Simulation summary

HfFe5 (F-43m); r²SCAN; density of states within about 0.4 eV of the Fermi level 0.390 states/eV per atom; spin polarisation near the Fermi level -19.34 %; shear modulus (Hill average) 94.09 GPa; Young's modulus (Hill average) 237.5 GPa; elastic constant C11 275.4 GPa; elastic constant C12 111.8 GPa
ZrTiSe4 (P2/m), Ge substituting for Se (next to 2 Ti and 1 Zr), 1 in 16; HSE06+D3(BJ); density of states within about 0.4 eV of the Fermi level 0.215 states/eV per atom